[DFT (r2SCAN)] Y6WO12 in #148, (11-20) biaxial strain, ε = +1.5% (remark: without LO-TO splitting): ω_max(Γ) = 783 1/cm
[hybrid DFT (HSE06)] MgCu5 in #65, using the MgNi5 cell parameters: N(E) within ~0.2 eV of EF = 0.240 states/eV per atom
[HSE06+BSE] Li2GeF6 in #162: Eb^exc of the direct-exciton ground state = 2.840 eV, EX (lowest bright state) = 6.578 eV, n(589 nm) with excitonic effects = 1.514
[r²SCAN+SOC] LaYSbSe in #10: N(E) within ~0.4 eV of EF = 0.420 states/eV per atom, La2SbSe–Y2SbSe mixing energy (R-3m endmembers as reference) = 36.95 meV atom⁻¹
[DFT (PBEsol)] NaInSiF6 in #149 (remark: without LO-TO splitting): ω_max(Γ) = 680 1/cm
[PET-OMat-S (machine-learned potential)] ordered InAs0.25Sb0.75 in #156 (remark: without LO-TO splitting): ω_max(Γ) = 191 1/cm
[bond-order (force field)] wurtzite CdSe, uniaxial [1-100] strain of +2%: E_strain = 1.837 meV atom⁻¹, uniaxial stress (tension positive) = 1.122 GPa
[DFT-LDA] VS2 in #160, -3.6% [1-100] uniaxial strain, lateral dimensions fixed: N(E) within ~0.2 eV of EF = 0.950 states/eV per atom, Fermi-surface average of vF = 2.080 10⁵ m/s, largest atomic spin magnetic moment = 0.000 Bohr magnetons